DFT results

According to DFT (PBEsol), Sn₃P₄ [No. 215] has a harmonic average of the effective mass of holes over crystal directions of 0.373 m_0, a Hill-averaged shear modulus GH of 29.19 GPa, a Young's modulus (Voigt–Reuss–Hill average) of 71.39 GPa, an elastic constant C11 of 69.22 GPa and an elastic constant C12 of 29.79 GPa.

According to optB86b-vdW, CsRbIn2Br6 [Cm] (remark: doubtful) has a harmonic average of the effective mass of holes over crystal directions of 1.583 m_0.

At the MS2 level, SrBe2P2 [P-3m1] shows a harmonic average of the effective mass of holes over crystal directions of 0.315 m_0.

At the DFT (PBEsol) level, SrCa2As2 [P-3m1] shows a harmonic average of the effective mass of holes over crystal directions of 0.493 m_0, a Hill-averaged shear modulus GH of 21.68 GPa, a Young's modulus (Voigt–Reuss–Hill average) of 54.99 GPa, an elastic constant C11 of 72.22 GPa and an elastic constant C12 of 32.58 GPa.

At the DFT (PBEsol) level, AgAlGeS4 [I-4] shows a harmonic average of the effective mass of holes over crystal directions of 1.212 m_0, a Hill-averaged shear modulus GH of 18.85 GPa, a Young's modulus (Voigt–Reuss–Hill average) of 48.67 GPa, an elastic constant C11 of 55.80 GPa and an elastic constant C12 of 20.87 GPa.

At the r2SCAN meta-GGA level, Mg3Cd3SeTe5 [P3m1] shows a harmonic average of the effective mass of holes over crystal directions of 0.365 m_0.

At the DFT-LDA level, La₂TeH₄ [No. 166] shows a harmonic average of the effective mass of holes over crystal directions of 0.657 m_0.

According to SCAN+rVV10, MnBaK₂Br₆ [No. 164] (remark: doubtful) has a harmonic average of the effective mass of holes over crystal directions of 2.328 m_0.

According to DFT-LDA, Al₃Ga₅Sb₈ [No. 156] (remark: doubtful: the gap is so narrow that the bands may be inverted) has a harmonic average of the effective mass of holes over crystal directions of 0.085 m_0.

According to r2SCAN+D3(BJ), ZnMgI₃Br [No. 1] (remark: doubtful) has a harmonic average of the effective mass of holes over crystal directions of 1.486 m_0.

At the r2SCAN meta-GGA level, KN₃ (potassium azide) [No. 166] shows a harmonic average of the effective mass of holes over crystal directions of 2.338 m_0.

At the r2SCAN+D4 level, BaSr4O5 [C2/m] (remark: doubtful) shows a harmonic average of the effective mass of holes over crystal directions of 1.512 m_0.

According to DFT-LDA, Ba₃SiSeS₃O [No. 160] (remark: doubtful) has a harmonic average of the effective mass of holes over crystal directions of 0.814 m_0.

At the rMS-RPBEl level, Al₂In₂SSe₃ [No. 8] shows a harmonic average of the effective mass of holes over crystal directions of 0.518 m_0.

According to DFT-LDA, KTaF₆ (potassium hexafluorotantalate(V)) [No. 225] (remark: doubtful) has a harmonic average of the effective mass of holes over crystal directions of 8.890 m_0.

According to HISS, Cu2ZnGeTe3S [Cm] has a harmonic average of the effective mass of holes over crystal directions of 0.269 m_0.

At the HLE16 level, TiSnS4 [P3m1] (remark: doubtful) shows a harmonic average of the effective mass of holes over crystal directions of 0.324 m_0.

At the optB88-vdW level, PbLi₂Rb₂O₄ [No. 12] shows a harmonic average of the effective mass of holes over crystal directions of 2.400 m_0.

According to DFT-LDA, SnB2TiO6 [R-3] has a harmonic average of the effective mass of holes over crystal directions of 1.091 m_0.

According to DFT (PBEsol), CdKP [No. 129] (remark: doubtful) has a harmonic average of the effective mass of holes over crystal directions of 0.510 m_0.

At the DFT-LDA level, AuK₃I₂ [No. 139] (remark: doubtful) shows a harmonic average of the effective mass of holes over crystal directions of 4.247 m_0.

According to DFT (PBEsol), Au2Ga2SeS3 [Cm] has a harmonic average of the effective mass of holes over crystal directions of 0.548 m_0, a Hill-averaged shear modulus GH of 10.47 GPa, a Young's modulus (Voigt–Reuss–Hill average) of 28.37 GPa, a highest Gamma-point phonon wavenumber of the calculated cell of 366.9 cm⁻¹, an energy relative to the composition-weighted average of AuGaSe₂ and AuGaS₂ in their I-42m forms of 1.117 meV atom⁻¹ and a νH of 0.355.

At the r2SCAN+D3(BJ)-ATM level, LuInB2O6 [R-3] shows a harmonic average of the effective mass of holes over crystal directions of 1.516 m_0.

According to DFT (PBEsol), NaO₃At [No. 161] has a harmonic average of the effective mass of holes over crystal directions of 0.146 m_0, a Hill-averaged shear modulus GH of 31.08 GPa, a Young's modulus (Voigt–Reuss–Hill average) of 78.76 GPa, an elastic constant C11 of 111.5 GPa, an elastic constant C12 of 38.78 GPa and an elastic constant C13 of 35.87 GPa.